Ir2PtRuW in C2/m
functional: r²SCAN
energy above competing phases: 23 meV/atom
states at Fermi level: 0.64 per eV per atom

Co3O5Te in P-1
functional: r²SCAN+U+rVV10
energy above competing phases: 53 meV/atom

CuTcN2 in P-6m2
functional: r²SCAN
energy above competing phases: -23 meV/atom

CuSiW in P4/nmm
functional: r²SCAN
energy above competing phases: 55 meV/atom
states at Fermi level: 0.24 per eV per atom

ScAl4Bi4 in P2/m
functional: r²SCAN+rVV10
energy above competing phases: 44 meV/atom
cohesive energy: 3.44 eV/atom
states at Fermi level: 0.25 per eV per atom

vanadia in F-43m
functional: r²SCAN+rVV10
energy above competing phases: 288 meV/atom

BaNi2Fe2N4 in P21/m
functional: r²SCAN
energy above competing phases: 97 meV/atom
cohesive energy: 4.68 eV/atom
states at Fermi level: 0.27 per eV per atom

AsClTe in F-43m
functional: r²SCAN+rVV10
remark: with spin-orbit coupling
energy above competing phases: 72 meV/atom